Task: estimate the r2SCAN result for Bi₄La₅Te [Immm].
Answer: net magnetic moment μ 0.0 μB per atom

Task: estimate the r2SCAN result for ordered Bi₂Te₂.₅S₀.₅ [R3̄m].
Answer: net magnetic moment μ 0.0 μB per atom

Task: estimate the PBEsol result for BiRu₃₂Mg₃₁P₃₂ [Cm].
Answer: net magnetic moment μ 0.0 μB per atom

Q: What does r2SCAN+rVV10 give for CuHgInTe3 [C2221]?
A: The net magnetic moment μ is 0.0 μB per atom.